DFT results

## ZnIn (P63/mmc)
r2SCAN results
calculated band gap: 0.00 eV

## Li3N-type sodium nitride
r2SCAN results
field gradient Vzz (N): 1.31 ×10²¹ V/m²
field gradient's asymmetry (N): 0.00
quadrupole coupling size (N): 0.647 MHz
highest NQR line (N): 0.485 MHz

## orthorhombic Zr4BN2 (Cmcm, #63)
r2SCAN results
bulk modulus: 199 GPa

## orthorhombic ordered Ba0.5Ca0.5Ga (Cmcm, #63)
r2SCAN results
permittivity at 633 nm (ε1): 7.7
permittivity at 633 nm (ε2): 19

## tetragonal MnCoNi2 (P4/mmm, #123)
r2SCAN results
wavelength (dip in reflectance): 630 nm
reflectance (dip in reflectance): 50 %

## Nb3Mn8Zn (Cm)
r2SCAN results
volume: 14.4 Å³/atom

## rhombohedral Cs3Rb3CdI8 (R-3m, #166)
r2SCAN+rVV10 results
volume: 53.5 Å³/atom

## orthorhombic BaAg2InGe (Imm2, #44)
r2SCAN results
wavelength (dip in reflectance): 610 nm
reflectance (dip in reflectance): 47 %

## orthorhombic AuTaTe5 (Cmcm, #63)
r2SCAN+rVV10 results
permittivity at 633 nm (ε1): -0.02
permittivity at 633 nm (ε2): 15

## Li2Fe2SiO6 (C222)
r2SCAN+U results
electron mass (along a): 19 m_e

## orthorhombic CaCu2GaSi (Imm2, #44)
r2SCAN results
reflectance (450 nm): 52 %
reflectance (550 nm): 52 %
reflectance (633 nm): 48 %
reflectance (650 nm): 49 %

## cubic NaBa4U3O12 (Im-3m, #229)
r2SCAN+U results
formation energy: -3.35 eV/atom